1. a-Ni42W35B15P8 (at.%): r2SCAN (remark: a learned potential made the glass) vibrational specific heat (harmonic, T = 500 K) 0.254 kJ/(kg K), vibrational specific heat (harmonic, T = 600 K) 0.258 kJ/(kg K)